We ran r²SCAN on Ga₁₂Co₆Ba in R3̄m and found that its net magnetic moment is 0.00 μB/atom.
When Ga₃Zn₂Sc₃ in Cmcm is calculated with r²SCAN, the formation energy is -0.59 eV/atom.
When IrZn₂CaO₆ in C2/c is calculated with r²SCAN, the elastic constant (C44) is 61.2 GPa, the elastic constant (C55) is 44.2 GPa, the elastic constant (C66) is 16.6 GPa, the elastic constant (C15) is -6.8 GPa, the elastic constant (C25) is 3.5 GPa and the elastic constant (C35) is -8.9 GPa.
When Li6ZnI8 in Fm-3m is calculated with r2SCAN shifted to the HSE06 gap + spin-orbit coupling, the onset of direct absorption at 10 per μm is 4.58 eV, the direct absorption at 589 nm is 0.00 per μm and the efficiency of an ideal solar cell 0.5 μm thick by direct absorption is 4.8 %.